DFT results

## Si adsorbed on Rh(100), Si at 1.7 at./nm², strongest binding site
rev-vdW-DF2 results
wavenumber ν̃ of the lowest of three localised silicon vibrations in a static lattice: 275 1/cm
middle of the three vibrational frequencies of Si (host atoms fixed): 277 1/cm
Si vibrational frequency (highest of three modes, frozen lattice): 281 1/cm